Formula; Symmetry; System; Method; Remark; Result
HfZrO₄; Pc; (Sc_Hf + Hᵢ) complex, spin magnetic moments of 0 and 1 μB in charge states 0 and -1, respectively; HSE06; "one charge is never the lowest (negative U); the host itself traps this carrier about as well"; "E(0/1-) - E_VBM 5.43 eV; E_CBM - E(0/1-) 0.19 eV"
amorphous Ga-Zn oxide (Ga:Zn = 2:1); -; "Zn atom (bonded to 4 O; 3.33 Å from the defect) at an O vacancy holding one H (charge -1; as H on metal; the missing O was bonded to 3 Ga; nearest metals Ga at 1.5 Å, Ga at 2.0 Å, Zn at 2.7 Å, Ga at 2.8 Å and Zn at 3.4 Å)"; HSE06 on r2SCAN geometries; "such values missed their lab check; a learned potential made the glass; metals trap two of the electrons"; ⁶⁷Zn C_Q 16.6 MHz
1st TS for Si-O cleavage with HF₂⁻(aq) as the etching species and the Si(GeH₃)₃-OH cluster standing in for SiGe; -; "3 further explicit waters, etchant at 1 mol/L, associative path; at this point: Si-F forms and 2 H transfers"; B3LYP-D4/C-PCM; -; "Si-O bond distance (bond to the leaving group) 1.716 angstrom; imaginary frequency magnitude 195 cm^-1; r(Si–F, forming) 2.603 angstrom; angle between the incoming and leaving groups at the reaction center 173 °"
unfunctionalized (0001) face of hexagonal La₂O₃; -; C atom (bonded to O and 2 C) of intact adsorbed hexafluoroacetylacetone (enol), adsorbate coverage of 0.83 per nm²; r2SCAN on r2SCAN+rVV10 geometries; -; Bader charge on C in the ground state 0.68 e
SiMe3F adsorbed on bare monoclinic HfO2(-111); -; molecular adsorption, coverage 0.76 nm⁻²; r2SCAN+rVV10; at best metastable, as a reacted form is lower in r2SCAN+rVV10; "surface preparation energy (distortion to the adsorption geometry) 0.19 eV; adsorbate contribution to the deformation energy 0.10 eV; interaction energy of the deformed adsorbate and surface -1.40 eV; ΔEc,nl on adsorption (nonlocal dispersion term) -0.42 eV"
SiC; F4̄3m; beryllium replacing silicon at the carbon core of the Lomer edge dislocation, Burgers vector 1/2⟨110⟩, line along ⟨110⟩, glide plane (001), core structure: 5/7 ring, one defect per 12.3 Å of line; HSE06 on r2SCAN geometries; "the same calculation in r2SCAN missed its lab check in Si; the crystal between the cell's cores is strongly sheared"; "binding energy to the dislocation (positive = attractive) for a mid-gap Fermi level, charge state 0 at the core and -1 in the bulk 1.12 eV; defect–dislocation binding energy for q = 0, positive for attraction 1.98 eV; defect–dislocation binding energy for q = -2, positive for attraction 0.93 eV"
reaction Rh(CO)* → Rh* + CO* on Si-terminated MnP-type RhSi(011) (axes b < a < c) precovered with 15.2 Si per nm²; -; slab cell with a surface area of 1.58 nm²; optB88-vdW//rev-vdW-DF2; "the same calculation in rev-vdW-DF2 missed its lab check on clean surfaces' barriers; the surface itself rearranges"; "forward barrier Ea,fwd, referenced to the adsorbed reactant 1.00 eV; Ea of the reverse step, with the products adsorbed apart as the reference 0.03 eV"
OH-terminated α-cristobalite SiO₂(101) bearing 4.9 single Si–OH groups per square nanometer; -; "Co atom (in C8H17CoN2; bonded to 2 N, and to 2 O of the surface) of the adsorbed product of the step O-H* + Co(iPr-amd)2 → O-Co(iPr-amd)* + HiPr-amd (iPr-amd = N,N'-diisopropylacetamidinato), adsorbate coverage of 0.61 per nm²"; r2SCAN ΔSCF on r2SCAN+rVV10 geometries; "its lab check passed, but had no case like this; its calibration, in a metal, may not carry over; the product may have lower forms; less sure, as electrons probably drifted into a level that the hole pulls down; about the mean of a spin-split line; functionals disagree widely; less sure for a transition metal in a compound"; Co 2p3/2 core ionization energy (relative to the vacuum level of the surface with no adsorbate, calibrated using one experimental peak) 786.08 eV
the reaction Rh(acac)(CO)2* → Rh(CO)2* + acac* on Rh(211) precovered with 5.6 Al per nm²; -; 1.78 nm² cell, acac: acetylacetonate; harmonic transition-state theory on r2SCAN+rVV10//rev-vdW-DF2; "the same calculation in rev-vdW-DF2 missed its lab check on clean surfaces' barriers; the barrier may be too high, as the path starts above the reactants' lowest state; the slab's lower magnetic state isn't used; may be too fast, as any rise to the separated fragments isn't counted; further bonds break past the saddle"; log10 of the reaction probability per incident gas molecule at 300 °C 0.0
antipolar orthorhombic (Pbca) HfO2 with Lu on 6.25% of the cation sites and compensating vacancies on 1.56% of the O sites; -; clamped to the polar phase's (001) plane at 0% biaxial strain, in its own lowest orientation, one quasi-random Hf30Lu2O63 cell; LDA; not checked against measurements; energy relative to the polar orthorhombic Pca2_1 film -12.9 meV per formula unit
initially bare anatase TiO2(001), after adsorbing 10.9 HF per nm²; -; 1.28 nm² cell; r2SCAN+rVV10; "a rebuilt layer, which a real surface needn't reach; from a provisional projection; the starting surface has a lower form"; "mean ICOHP per F-Ti bond, added F with 1 Ti neighbors -5.41 eV; ICOBI_avg (F–Ti) for added F with 1 F–Ti bonds 0.76"
AlN; -; (Ti_Al + Zr_Al) complex, charge +1, spin 1/2, about Cs symmetry, nucleus: Al with 4 N at 1.88 to 1.93 Å, 3.0 Å from the atom with the most spin; HSE06; -; "²⁷Al CQ 4.43 MHz; electric field gradient asymmetry parameter 0.63; N↑ − N↓ in the atom's Voronoi cell 0.008 electrons; s-orbital spin population in the atom's PAW sphere 0.002 electrons; integrated p spin density inside the atomic PAW sphere 0.001 electrons; integrated d spin density inside the atomic PAW sphere 0.002 electrons"
Ir(acac)(CO)₂ adsorbate on iridium (211) with an Al precoverage of 4.4 per nm²; -; 1.82 nm² cell, acac: acetylacetonate; rev-vdW-DF2; "this method missed its lab check on clean surfaces; an adsorbed state may be short-lived"; "E_ads (negative if bound) -3.88 eV; ΔE_ads relative to the clean surface (positive = weaker adsorption) 0.48 eV"
Ta4N3; I4/mmm; interstitial F, another low site, F takes a site of N and pushes that atom out, F next to 5 Ta and 4 N, host N displaced off the lattice sites, 0.66 Å from the nearest ideal N site; r2SCAN; -; "ħω_min of the three F normal modes (frozen host) 31 meV; F vibrational energy ħω (middle of three modes, frozen host lattice) 38 meV; energy of the highest of the three local vibrational modes of F in a frozen host lattice 64 meV"
α-Al₂O₃; R3̄c; (Ge_Al + N_O) complex, charge +1, spin 1/2, about C1 symmetry, nucleus: Al with 5 O at 1.82 to 2.01 Å and 1 N at 2.10 Å, 2.1 Å from the atom with the most spin; r2SCAN on HSE06 geometries; -; "²⁷Al CQ 3.28 MHz; N↑ − N↓ in the atom's Voronoi cell 0.012 electrons"
amorphous Ga-Zn mixed oxide with a molar Ga-to-Zn ratio of 1:1; -; "Ga atom (bonded to 4 O; 3.97 Å from the defect) at an O vacancy holding one H (charge +1; as H on metal; the missing O was bonded to 2 Ga and 1 Zn; nearest metals Zn at 1.9 Å, Ga at 2.0 Å, Ga at 3.1 Å, Zn at 3.3 Å and Zn at 3.5 Å)"; r2SCAN; "such values missed their lab check; a learned potential made the glass"; "⁷¹Ga quadrupole coupling C_Q (eQV_zz/h) -15.8 MHz; quadrupolar asymmetry parameter ηQ 0.17"
a single Al adatom on Ag(111) under 1.5% of biaxial compression; -; -; RPBE; not checked against measurements; adatom migration barrier for hopping in the most favorable direction 0.048 eV
threefold-coordinated In atom (two P neighbors, one O neighbor, one dangling bond) near the Al₂O₃/In-terminated InP(001) interface; -; 0.4 Å into the InP from interface 2, the lower cation-terminated (001) face of InP against Al2O3, total charge 0, reaction: In• + HCl → In-Cl + H; HSE06; "one path at one site in one model; the dangling bond's spin starts on another atom; may include a change elsewhere in the stack; not checked against measurements"; ΔE_rxn (separated reactants → separated products) 0.88 eV
SiH₃Cl adsorbed on a silicon-terminated Mo₃Si(110) slab precovered with 17.7 fluorine atoms per nm²; -; slab cell with a surface area of 1.35 nm²; rev-vdW-DF2; the surface itself rearranges; "adsorbate Si–H bond length 1.49 angstrom; adsorbate Si–Cl bond length 2.07 angstrom"
Ru; Fm3̄m; under equibiaxial tensile strain in the (100) plane, relaxed along the normal; r2SCAN; run without spin, though a magnetic state lies lower at the highest stress; "average biaxial true stress at 0.8% equibiaxial strain 3.90 GPa; average biaxial true stress at 2% equibiaxial strain 9.34 GPa; average biaxial true stress at 4% equibiaxial strain 18.0 GPa"
Si etch reaction in which OH⁻(aq) accompanied by N(CH₃)₄⁺(aq) cleaves the Si-Si bond of the model cluster SiF₃-SiH₃; -; extra explicit H2O: 3, etchant: 1 mol/L, preassociated, mechanism: associative, path: alternative to lowest found; ωB97M-V/SMD//B3LYP-D4; "this method missed its lab check; rough, as a constrained structure stands in for a saddle"; Gibbs free energy barrier at 25 °C (largest rise from the reactants or any preceding minimum) 75.7 kJ mol⁻¹
HfO₂ on SiO₂/Si(001); -; "O atom (bonded to 2 Si at 1.62 Å with an angle of 147°; 3.4 Å from the defect's centre; 2.5 Å into the amorphous SiO2 from the Si/SiO2 interface at the channel's upper face) at a Si dangling bond (backed by two Si and one O) with added NH2 (charge 0; 0.2 Å into the amorphous SiO2 from the Si/SiO2 interface at the channel's upper face) in a stack"; PBEsol ΔSCF on HSE06 geometries; "atoms' shifts narrowly missed their lab check; one small model of the interface"; "O 1s core-level shift (CLS) referenced to the same atom in the defect-free cell 0.11 eV; initial-state contribution to the O 1s core-level shift relative to the same atom without the defect 0.18 eV; ΔEB^final(O 1s), screening term only, vs. the same atom without the defect -0.07 eV"
Au on Si's site near the interface of pseudomorphic Si0.75Ge0.25 on Si(001); -; 2.0 Å deep on the Si side of interface 1, 4 Si bonds at the site; r2SCAN; "one site in one model; one charge is only metastable"; "thermodynamic charge transition level ε(+2/+1) referenced to the Si₀.₇₅Ge₀.₂₅ valence band maximum -0.33 eV; thermodynamic charge transition level ε(+1/0) referenced to the Si₀.₇₅Ge₀.₂₅ valence band maximum -0.05 eV; thermodynamic charge transition level ε(-1/-2) referenced to the Si₀.₇₅Ge₀.₂₅ valence band maximum 0.67 eV"
conversion of Mo(PF₃)₆(g) + 2 SiCl₄(g) + 4 H₂(g) into MoSi₂(s) + 6 PF₃(g) + 8 HCl(g); -; -; optB88-vdW//rev-vdW-DF2; this method missed its lab check, putting depositions too far uphill; "reaction free energy at 200 °C with each gas at 1 bar 2.31 eV; reaction free energy at 300 °C with each gas at 1 bar 1.14 eV; reaction free energy at 400 °C with each gas at 1 bar 0.00 eV"
RuTi; Pm3̄m; diffusion of interstitial F, p(HF) = p(H₂) = 1 bar, assuming a dilute solution and no compound formation; RPBE + harmonic transition-state theory on rescaled r2SCAN geometries and vibrations; not checked against measurements; "log10 permeability in atoms/(m·s) at 100 °C -40.1; log10 permeability in atoms/(m·s) at 400 °C -14.4; log10 permeability in atoms/(m·s) at 800 °C -2.5"
oxidative addition Co(CH₂CHCH₂)(CO)₂(g) + CH₃CH₂I(g) → Co(CH₂CHCH₂)(C₂H₅)I(CO)₂(g); -; -; ωB97X-D3(BJ); the path may end in a higher isomer of the product; charge on the cobalt centre in the product by Hirshfeld partitioning 0.04 e
the reaction Ru(tmm)(CO)3* → Ru(CO)3* + tmm* on Al-terminated RuAl(100) precovered with 14.9 Al per nm²; -; 1.61 nm² cell, tmm: trimethylenemethane; harmonic transition-state theory on optB88-vdW//rev-vdW-DF2; "the same calculation in rev-vdW-DF2 missed its lab check on clean surfaces' barriers; the surface itself rearranges; an adsorbed state may be short-lived; the barrier may be far too high, as the path may not begin at the reactant's lowest pose; the layer is metastable; the path may rise further; only an estimate, as no saddle converged; may be too fast, as any rise to the separated fragments isn't counted"; "log10 of the forward rate constant in s⁻¹ at 200 °C 5.4; log10 of the forward rate constant in s⁻¹ at 300 °C 6.8; log10 of the forward rate constant in s⁻¹ at 400 °C 7.8"
rearranged form of amorphous Si3N4 with F and NH; -; one impact of a neutral 25 eV Ne atom, incident along the normal, on a line that passes 1.77 Å from H 0.7 Å above the top and 1.30 Å from N at the top, slab at 0 K; r2SCAN molecular dynamics; "not checked against measurements; one trajectory, not a mean; a learned potential made the glass"; number of broken bonds remaining in the slab 0.00
hydroxylated monoclinic ZrO₂(001) with 7.5 bridging OH/nm²; -; reaction O-H* + AlCl3 → O-AlCl2* + HCl (first ligand exchange), in-plane supercell area 1.07 nm²; HSE06-D3(BJ)//r2SCAN+rVV10; "r2SCAN+rVV10 missed its lab check on barriers; a higher saddle may lie on the way; a lower path may exist"; "forward reaction barrier from the adsorbed state 0.99 eV; energy of the transition state above the separated reactants -2.01 eV; backward barrier from an intermediate 1.07 eV; overall energy barrier including desorption (largest rise from any state to a later one) 0.99 eV"
monoclinic Ga₂O₃; -; (C_O + Cl_O) complex, charge 0, spin 1/2, on the O site with 3 Ga at a mean 1.91 Å and the O site with 4 Ga at a mean 2.01 Å, about Cs symmetry, nucleus: Ga with 5 O at 1.91 to 2.09 Å and 1 C at 2.19 Å, 2.19 Å from the atom with the most spin; r2SCAN on HSE06 geometries; this charge is never the stable one; "⁶⁹Ga quadrupole coupling constant 10.5 MHz; N↑ − N↓ in the atom's Voronoi cell 0.082 electrons"
a-InGaZnO (In:Ga:Zn = 2:1:3); -; "O atom (neighbours Zn at 1.90 Å (which has 2 O), Zn at 1.96 Å (4 O), Zn at 2.03 Å (5 O), Zn at 2.08 Å (4 O); 2.83 Å from the defect) at an O vacancy (charge 0; the missing O was bonded to 1 In and 2 Zn; nearest metals Zn at 1.2 Å, In at 1.8 Å, Zn at 2.5 Å, Zn at 3.3 Å and Zn at 3.3 Å), 1 eV broadening applied, energy calibrant: measured ZnO peak"; r2SCAN with a full core hole; "not checked against measurements; a learned potential made the glass"; "maximum cross-section σ_max of the 1st of 2 O K-edge absorption peaks 1.04 Mb; O K-edge XAS intensity at the top of peak 2 of 2 (as a cross section) 1.12 Mb"
bare GaAs(110) surface; -; "band of the umbrella of CH3 bonded to N (mixed with the antisymmetric deformation of CH3 bonded to Si; 2 modes per cell) at the reacting site after the step SiMe3(NMe2) → SiMe3* + NMe2*, 1.4 nm² per periodic cell"; r2SCAN+rVV10; the product may have lower forms; "lowest harmonic frequency in the band 1419 cm^-1; upper end of the band's harmonic frequency range 1443 cm^-1"